{"formula": "amorphous zinc silicon tin oxide (Zn0.56Si0.24Sn0.2O1.44)", "xc": "r²SCAN with HSE06's shift", "remark": "a learned potential made the glass", "index of refraction (n) for 633 nm light": 1.869}
{"formula": "amorphous IZO (In:Zn = 95:5)", "xc": "r²SCAN with HSE06's shift", "remark": "a learned potential made the glass", "index of refraction (n) for 633 nm light": 2.175}
{"formula": "amorphous tin gallium zinc oxide (Sn0.63Ga0.32Zn0.05O1.79)", "xc": "r²SCAN with HSE06's shift", "remark": "a learned potential made the glass", "index of refraction (n) for 633 nm light": 2.038}
{"formula": "amorphous Si70N30 at 2.450 g/cm³", "xc": "r²SCAN with HSE06's shift", "remark": "a learned potential made the glass; this method failed a lab check: refractive index", "index of refraction (n) for 633 nm light": 3.557}